Within r2SCAN, a 2D sheet of Ge$_2$InS$_5$Sb (+1.2% biaxial strain in its plane) (remark: doubtful) is found to have an ionization potential of 5.62 eV.
Within vdW-DF-cx, HfO$_6$TiZr (P3m1, #156) is found to have a hole mass (harmonic mean over directions) of 0.709 m_e.
Within HSE06@PBE, Li$_2$O$_6$SbTa (R3, #146) (at 12 GPa) is found to have a calculated band gap of 5.14 eV.
CuO$_2$Sn (P4mm, #99) (at 4 GPa) was studied in LDA, where its volume equals 12.5 Å³ per atom.
Ge$_3$V (Pm$\bar{3}$n, #223) was studied in PBEsol, where its lattice constant a equals 5.015 Å, its density equals 7.080 g/cm³, its mean distance to the nearest neighbour equals 2.581 Å, its shortest distance from Ge to its first shell of neighbours equals 2.507 Å and its longest distance from Ge to its first shell of neighbours equals 3.071 Å.
Within PBE, BiIn (P4/nmm, #129) is found to have a density of states within about 0.2 eV of the Fermi level of 0.281 states/eV per atom.
Within PBEsol, CaO$_6$SrZr$_2$ (Fm$\bar{3}$m, #225) (remark: doubtful) is found to have a hole mass (harmonic mean over directions) of 1.251 m_e.
AlCu$_2$InO$_4$ (P2/m, #10) (-0.8% biaxial strain in the (001) plane) was studied in HSE06, where its calculated smallest direct gap equals 2.503 eV.
CdHgSe$_4$Sn (I$\bar{4}$, #82) was studied in PBE, where its calculated band gap equals 0.47 eV.
O$_7$SiY$_2$Zr (Cm, #8) was studied in r2SCAN (remark: doubtful), where its hole mass (harmonic mean over directions) equals 5.313 m_e.
Hg$_2$Sb$_2$Te$_5$ (P$\bar{3}$m1, #164) (-1% biaxial strain in the (0001) plane) was studied in PBE+D3(BJ), where its volume equals 29.4 Å³ per atom.
Cd$_2$S$_2$SeZn (Imm2, #44) was studied in PBE (remark: doubtful: it includes the strain energy of another functional's geometry), where its energy of formation equals -0.68 eV per atom.
Within WC, AlAuCuPt (Pmmm, #47) (at 9 GPa) is found to have a density of states within about 0.2 eV of the Fermi level of 0.353 states/eV per atom.
OPb (Cmce, #64) was studied in rev-vdW-DF2, where its energy of formation equals -1.22 eV per atom. Experimentally, OPb (phase not stated) has a formation enthalpy of -217.86 kJ/mol, or -1.129 eV/atom (298 K).
Within SevenNet-l3i5 (machine-learned potential), CdHg4S5 (R3m) is found to have a volume of 26.9 Å³ per atom.
Fe$_3$Mn$_3$Ni$_2$ (P4mm, #99) was studied in PBEsol (remark: doubtful), where its calculated band gap equals 0.00 eV.